Computed values

OH-terminated amorphous SiO2 (4.1 OH nm⁻²), reaction O-H* + Hf(OiPr)4 → O-Hf(OiPr)3* + iPrOH (Hf(OiPr)4 = tetraisopropoxohafnium) at a full inhibitor layer of bis(dimethylamino)dimethylsilane (bound by SiMe2(NMe2)2 + H* → SiC4H12N* + C2H7N; 2.1 per nm²), less one molecule per cell,, 1.45 nm² surface unit cell, gas-phase pressure of 10 Pa
functional: transition-state theory on rev-vdW-DF2//r²SCAN+rVV10
remark: not checked against measurements; an unconfirmed saddle; crowded by its periodic images; one patch of a glass that a learned potential made; the reference layer relaxed to a lower form; the slab has a lower form; with estimated vibrations
Arrhenius activation energy of the reaction from the adsorbed state at 250 °C: 0.25 eV
log k (base 10, k in s⁻¹) for the surface reaction from the adsorbed state at 250 °C: 9.1

amorphous Si3N4 with 4.3 F and 4.3 NH per nm², reaction N-H* + MoCl5 → N-MoCl4* + HCl, 1.16 nm² cell, gas at 10 Pa
functional: transition-state theory on r²SCAN+rVV10
remark: this method missed its lab check on sticking probabilities; its edge-sharing tetrahedra may be unusually reactive; one patch of a glass that a learned potential made; the slab has a lower form
Arrhenius activation energy of the reaction from the adsorbed state at 250 °C: 0.78 eV
log10 of the forward prefactor in s⁻¹ at 250 °C, with the adsorbed state as the initial state: 13.0
log k (base 10, k in s⁻¹) for the surface reaction from the adsorbed state at 250 °C: 5.5
log10 of the rate constant of the reverse reaction in s⁻¹ at 250 °C: 4.5
log10 of the reaction probability per surface collision at 250 °C: -3.7